{"formula": "C at a subsurface interstitial site of W(100)", "case": "most stable subsurface site at depths of 2.15 to 4.3 Å, 1.2 C per nm²", "xc": "RPBE on rescaled rev-vdW-DF2 geometries", "remark": "the same calculation in rev-vdW-DF2 missed its lab check on pure metals", "absorption energy (C referenced to gas-phase CH4 − 2 H2, negative = exothermic) [eV]": 3.02, "E − E(C on surface) [eV]": 2.94}